Simulation summary

alpha-quartz SiO₂ (P3₂21, no. 154), Al dopant on a Si site next to an O vacancy, ground-state configuration in each charge state by HSE06 (remark: not checked against measurements) → slope of the formation energy with tensile biaxial strain in the (001) plane (charge -1, Fermi level at the valence band top) -26 meV/%, slope of the formation energy with tensile strain under uniaxial stress along [100] (charge -1, Fermi level at the valence band top, minimum over orientations) -27 meV/%, slope of the formation energy with tensile strain under uniaxial stress along [100] (charge -1, Fermi level at the valence band top, maximum over orientations) -2 meV/%
HfO2 (Pca21), vacancy of Hf, in its lowest form at each charge by HSE06 (remark: a doubtful state; not checked against measurements) → slope of the formation energy with tensile biaxial strain in the (001) plane (charge -4, Fermi level at the valence band top) -167 meV/%, slope of the formation energy with tensile strain under uniaxial stress along [100] (charge -4, Fermi level at the valence band top) 18 meV/%